Computed values

## amorphous gallium-zinc oxide (5:1 Ga:Zn), Ga atom (bonded to 5 O; 3.54 Å from the defect) at an O vacancy (charge 0; the missing O was bonded to 3 Ga and 1 Zn; nearest metals Ga at 1.4 Å, Ga at 1.8 Å, Zn at 2.6 Å, Ga at 2.8 Å and Ga at 3.5 Å)
r²SCAN results
remark: not checked against measurements; a learned potential made the glass; includes a lasting rearrangement of the glass; with the core hole its sign may differ
initial-state Ga 1s binding-energy shift (relative to its element's mean in the defect-free film): 0.11 eV
initial-state Ga 1s binding-energy shift (relative to the same atom without the defect): 0.08 eV

## amorphous In-Ga-Zn-O (In:Ga:Zn = 1:4:1), Ga atom (bonded to 4 O; 2.47 Å from the defect) at interstitial H (charge -1; as a hydroxyl; nearest metals Ga at 2.5 Å, Ga at 2.7 Å, In at 2.7 Å, In at 2.7 Å and Zn at 2.8 Å)
r²SCAN results
remark: not checked against measurements; a learned potential made the glass; metals trap two of the electrons, and in HSE06 such forms are almost never as stable as charge +1; includes a lasting rearrangement of the glass; without the cell's charged background, about 0.2 eV higher per unit of positive charge; with the core hole its sign may differ
initial-state Ga 1s binding-energy shift (relative to its element's mean in the defect-free film): -0.16 eV
initial-state Ga 1s binding-energy shift (relative to the same atom without the defect): -0.05 eV